Computed values

Pb₃Ac in Cmcm, (1 5 0) surface by r²SCAN -> work function 3.38 eV
OsRuW in Cmcm, (1 1 0) surface by r²SCAN -> work function 4.81 eV
La4IrO7 in C2/m, (20-3) surface by r²SCAN -> work function 3.57 eV
Ru₂ZrHf in Fm-3m, (3 3 1) surface by r²SCAN -> work function 3.76 eV
CuPdGe in P-62m, (30-32) surface by r²SCAN -> work function 4.67 eV
IrRhO₄ in P-42₁m, (1 1 0) surface by r²SCAN -> work function 6.29 eV
CuBaGe in P6₃/mmc, (10-13) surface by PBEsol -> work function 2.77 eV
Sn₄InSr in Cmmm, (1 3 1) surface by PBEsol -> work function 3.74 eV